Computed values

formula; symmetry; lab value; theory; remark; computed band gap [eV]
Mn2B; I4/mcm; Mn2B (phase not stated): band gap = 0 eV (a metal, no gap); HSEsol; -; 0.00
CScSeY; P-6m2, no. 187; -; HISS; doubtful; 0.65